r2SCAN run on ordered CdS₀.₅Se₀.₂₅Te₀.₂₅ [P3m1, no. 156] finished: computed band-gap energy = 0.37 eV
PBE run on Ba₂TiSnO₆ [P4/mmm, no. 123] finished: computed band-gap energy = 1.29 eV
PBE run on CdMnO₃ [I4/mcm, no. 140] finished: computed band-gap energy = 0.38 eV
rev-vdW-DF2 run on TiRu₃Al₆ [Amm2, no. 38], at 5 gigapascals finished: computed band-gap energy = 0.00 eV
rev-vdW-DF2 run on Hg₃SeTe₂ [Imm2, no. 44] finished: computed band-gap energy = 0.00 eV
r2SCAN run on OsAl₂ [I4/mmm, no. 139], +1.6% biaxial strain in (001), no Poisson relaxation (remark: doubtful: the k-points may have missed a band edge, or a crossing of bands) finished: computed band-gap energy = 0.41 eV
PBE0 run on KLaZr2O6 [P4/mmm] finished: computed band-gap energy = 5.25 eV
GFN1-xTB (tight binding) run on SnSi4Ge5 [I-4m2] finished: computed band-gap energy = 0.26 eV